Simulation summary

Formula, Method, Remark, Harmonic free energy of adsorption at 10 Pa (200 °C) [eV], Harmonic free energy of adsorption at 10 Pa (300 °C) [eV], Harmonic free energy of adsorption at 10 Pa (400 °C) [eV]
"CH₃CCH on the Al/Cu-terminated η2-CuAl(001) surface, with a the longest and b the shortest cell axis", RPBE//rev-vdW-DF2, the same calculation in rev-vdW-DF2 missed its lab check on binding energies, -0.07, 0.19, 0.44
Al(CH₃)₃ on Pt(111), rev-vdW-DF2, this method missed its lab check on binding energies; a bond is so stretched that an adsorbate may be little more than its pieces, -1.24, -0.95, -0.66
AlF2I adsorbed on Al-terminated D023-ZrAl3(110), r2SCAN+rVV10//rev-vdW-DF2, the same calculation in rev-vdW-DF2 missed its lab check on binding energies, -1.28, -1.00, -0.73
adsorbed N₂ on Al-terminated Ni₂Al₃(101̄1), RPBE//rev-vdW-DF2, the same calculation in rev-vdW-DF2 missed its lab check on binding energies, 0.81, 1.06, 1.31
Ni(CH2CHCH2)Cp adsorbed on Ni/Si-terminated NiSi(010) (axes b < a < c), optB88-vdW//rev-vdW-DF2, the same calculation in rev-vdW-DF2 missed its lab check on binding energies, -1.10, -0.79, -0.49
adsorbed NiI₂ on Al-terminated NiAl(100), RPBE//rev-vdW-DF2, the same calculation in rev-vdW-DF2 missed its lab check on binding energies, -2.92, -2.65, -2.38
RuCp2 adsorbed on Al/Ru-terminated RuAl(110), optB88-vdW//rev-vdW-DF2, the same calculation in rev-vdW-DF2 missed its lab check on binding energies, 0.34, 0.59, 0.84
BCl₃ on Rh(100), rev-vdW-DF2, this method missed its lab check on binding energies, -0.39, -0.14, 0.10
Si₂Cl₆(ads) on the mixed Mo–Si termination of tetragonal MoSi₂(110), r2SCAN+rVV10//rev-vdW-DF2, the same calculation in rev-vdW-DF2 missed its lab check on binding energies, -0.60, -0.33, -0.06
H₂O* on Al/Cu-terminated θ-CuAl₂(101), rev-vdW-DF2, this method missed its lab check on binding energies, 0.55, 0.77, 0.99